DFT results

Within DFT-PBEsol, Cu randomly substituted for Mo in Mo (molybdenum) in #229 (12.0 per 100 lattice sites) is found to have a Fermi-level DOS per atom of 0.67 states/(eV atom).
Within PBEsol on rescaled r2SCAN geometries, an isolated [2-1-10] nanowire with a diameter of 0.83 nm, made of TaSi2 (tantalum disilicide) in #180 (18 atoms per repeat, as Ta6Si12) (remark: partly reconstructed from the ideal cut) is found to have a Fermi-level DOS per atom of 0.312 states/(eV atom).